r²SCAN+rVV10 run on HgGa2GeAs4(110) surface (#121) finished: surface energy = 0.72 J m-2
DFT-r2SCAN run on Ba2CaIrO6 (Fm-3m), (331) surface finished: surface energy = 1.19 J m-2
DFT-r2SCAN run on RbMoSbO6(011) surface (#46) (remark: perhaps lowered by a distortion) finished: surface energy = 0.74 J m-2
DFT-r2SCAN run on Nb4CrSi3(110) surface (#140) finished: surface energy = 2.39 J m-2
DFT-r2SCAN run on SrIn2S4 (Fddd), (010) surface finished: surface energy = 0.46 J m-2
DFT-r2SCAN run on Sr3MgSi8(01-12) surface (#155) finished: surface energy = 0.75 J m-2
DFT-r2SCAN run on AuSb(10-10) surface (#194) finished: surface energy = 0.40 J m-2
r²SCAN+rVV10 run on ScPt2In2(01-11) surface (#164) finished: surface energy = 1.45 J m-2
DFT-r2SCAN run on LaRh6Si4 (P-6m2), (20-21) surface finished: surface energy = 1.83 J m-2
DFT-r2SCAN run on AgZnGaSe3(100) surface (#20) finished: surface energy = 0.43 J m-2
r²SCAN+rVV10 run on AgZnInTe3(112) surface (#8) finished: surface energy = 0.41 J m-2
DFT-r2SCAN run on La3Al5O12 garnet(110) surface finished: surface energy = 1.27 J m-2
r²SCAN+rVV10 run on TlIn5S6(102) surface (#11) finished: surface energy = 0.42 J m-2
DFT-r2SCAN run on SrZnAsF(102) surface (#129) finished: surface energy = 0.55 J m-2
DFT-r2SCAN run on Hf2Zn3 (Cmcm), (111) surface finished: surface energy = 1.75 J m-2
DFT-r2SCAN run on CoBe4(100) surface (#87), spin-paired calculation finished: surface energy = 2.46 J m-2
r²SCAN+rVV10 run on HgIn2Te2(0001) surface (#166) finished: surface energy = 0.12 J m-2
DFT-r2SCAN run on Ba5AlI4 (I4/m), (001) surface finished: surface energy = 0.26 J m-2
r²SCAN+rVV10 run on NaIn2Ga(100) surface (#62) finished: surface energy = 0.56 J m-2
r²SCAN+rVV10 run on Ga2AlN3(010) surface (#36) finished: surface energy = 2.26 J m-2
r²SCAN+rVV10 run on CdSiN2 (Pna21), (110) surface finished: surface energy = 1.99 J m-2
DFT-r2SCAN run on 27R-SiC (R3m), (11-20) surface finished: surface energy = 3.06 J m-2; vs lab value: SiC (hexagonal, P63mc): mean surface energy 3 J/m²
DFT-r2SCAN run on Zr3Al3C (Fd-3m), (111) surface finished: surface energy = 1.63 J m-2
DFT-r2SCAN run on Nd3GaO6(221) surface (#36) (remark: may be polar) finished: surface energy = 1.15 J m-2